Task: estimate the PET-OMat-S (machine-learned potential) result for Mo4IrRhNi2 [No. 123] (remark: without LO-TO splitting).
Answer: highest Γ-point phonon frequency 228 cm⁻¹